Calculated properties

Within SevenNet-l3i5 (machine-learned potential), Al4IrCoTi4 (P-1) is found to have a bulk modulus B0 of 141 GPa.